Computed values

With rVV10, we obtain for VS2 (vanadium disulfide) (P-3m1) a density of states at the Fermi level of 0.875 states/eV per atom and a mean Fermi velocity of 2.811 10⁵ m/s.